Q: What does r²SCAN give for Cs2Hg2Br2I3Cl (Pm) (remark: doubtful: the cell and its end members may not have kept one structure)?
A: The enthalpy of mixing ΔH$_{mix}$ from the P21/m end members CsHgBrI$_2$ and CsHgBrCl$_2$ is 5.833 meV per atom.